Computed values

[Pt(C$_2$H$_7$NO)$_2$]²⁺ complex in water, square planar, singlet, ligand bound by 2 alcohol OH and 2 amine N, protonated at coordinated alcohol O ×2; ligand, in any protonation state: ethanolamine by ωB97M-V/SMD//B3LYP-D4 with no outer waters => Wiberg index of the platinum–amine nitrogen bond 0.51, Wiberg bond order from platinum to the ligand's alcohol OH 0.30